Calculated properties

compound, system, functional, remark, result
Al(N(CH3)3) adsorbed on Al-terminated γ-TiAl(110), -, rev-vdW-DF2, -, smallest bond length between Al of the adsorbate and Ti of the surface 2.54 Å; shortest bond between an Al atom of the adsorbate and an Al atom of the surface 2.60 Å; intra-adsorbate Al–N bond length 2.06 Å; intra-adsorbate C–N bond length 1.49 Å
"HfO2:V,N (Pbcn, V cation fraction 3.12%, N anion fraction 1.56%)", "stress-free, one quasi-random Hf31VO63N cell", r2SCAN+rVV10, -, cell volume divided by the number of cation sites 36.20 Å3
the second intermediate in the aqueous cleavage of the B-N bond of B(OH)2-NHSiH3 (a cluster model of SiBN) by water (helped by H3PO4), "3 further explicit waters, etchant at 1 mol/L, associative path; at this point: adduct", B3LYP-D4/C-PCM, -, B(central)–N(leaving) bond length 1.638 Å
gas-phase reaction SeCl(SMe) → SeCl + SMe, -, ωB97M-V//PBE0-D3(BJ), not checked against measurements, "bond-breaking enthalpy at 298 K 232.8 kJ mol⁻¹; free energy change ΔG for the reaction at 298 K, 1 bar 191 kJ mol⁻¹; free energy change ΔG for the reaction at 500 K, 1 bar 161 kJ mol⁻¹; free energy change ΔG for the reaction at 700 K, 1 bar 132 kJ mol⁻¹"
polar orthorhombic (Pca21) Hf0.5Zr0.5O2 with Ca on 6.25% of the cation sites and W on 6.25% of the cation sites, "stress-free, one quasi-random Hf14Zr14Ca2W2O64 cell, uniform polarization reversal with the polar and spacer layers swapping roles", r2SCAN+rVV10, this method missed its lab check; real films switch at far lower fields, "ideal coercive field from the steepest point of the switching energy profile, forward 8.9 MV/cm; intrinsic coercive field from the maximum slope of the switching path, backward 10.3 MV/cm"
one platinum atom on an unsupported 1T-phase SnS2 monolayer with one sulfur vacancy on the upper side, -, RPBE on r2SCAN+rVV10 geometries, "not checked against measurements; from below, a trap on the path costs more to leave", "penetration barrier from above, relative to the landing site 1.87 eV; through-layer migration barrier for an atom landing on the lower face, relative to its landing site 1.69 eV"
(21-31) twin boundary of TaN with the WC structure, -, r2SCAN + Landauer transport, "this method missed its lab check on pure metals' clean boundaries; sensitive to the cell, as the crystal has few channels", AR 47.9 fΩ m²; mean reflection coefficient for electrons 61.9 %; G/A (Landauer) 0.01293 ×10¹⁵ S/m²
substrate-free film of 12 cation planes cut parallel to (100) from a halite-type AlN crystal (Fm-3m), bare, r2SCAN+rVV10, not checked against measurements, "cation interlayer distance d_1,2, counted from the surface and averaged over the two sides of the slab 1.980 Å; cation interlayer distance d_2,3, counted from the surface and averaged over the two sides of the slab 2.024 Å; cation interlayer distance d_3,4, counted from the surface and averaged over the two sides of the slab 2.014 Å; cation interlayer distance d_4,5, counted from the surface and averaged over the two sides of the slab 2.016 Å; cation interlayer distance d_5,6, counted from the surface and averaged over the two sides of the slab 2.016 Å; cation interlayer distance d_6,7, counted from the surface and averaged over the two sides of the slab 2.016 Å"
pristine Rh(111), "surface Rh atom (bonded to H and 9 Rh, and to C of the adsorbate; 0.1 Å above the adsorbate-free surface's top heavy atom) beside reacted GaMe3 (split into CH3Ga (on Rh) and 2 × CH3 (on Rh)), coverage 1.01 per nm²", r2SCAN+rVV10, other products may be lower, r(Rh-H) 1.84 Å; Rh-Rh bond length (min) 2.63 Å; largest bonded Rh–Rh distance 2.74 Å; bond length between surface Rh and adsorbate C 2.30 Å
SiBr4 adsorbed on amorphous Al2O3 with 7.2 OH per nm², "coverage 0.90 per nm², reacted: split into SiOHBr3 (with OH from the surface, unbound) and Br (on Al), 1 Br-Si bond opened", ωB97M-V//r2SCAN+rVV10, "not checked against measurements; one small patch, and a learned potential made the glass; the surface is metastable, as it has a lower form; other products may be lower", "ΔE_ads, reactive, from the gas phase (exothermic < 0) -1.73 eV"
gas-phase reaction AlH(CH3)Br → Al(CH3) + HBr, -, r2SCAN+rVV10//PBE0-D3(BJ), the same calculation in ωB97M-V missed its lab check on main-group barriers; the saddle lies below the separated products, Eyring activation enthalpy at 298 K (single step) 260.4 kJ mol⁻¹
O vacancy near the interface of amorphous Al2O3 on the (001) surface of bixbyite In2O3, "5.1 Å into the amorphous Al2O3 from interface 2, total charge 0, reaction: the O vacancy + H2 → 2 H on its cations", HSE06, one path at one site in one model; not checked against measurements, relative energy of the final state (zero: separated neutral site and H2 gas molecule) -0.92 eV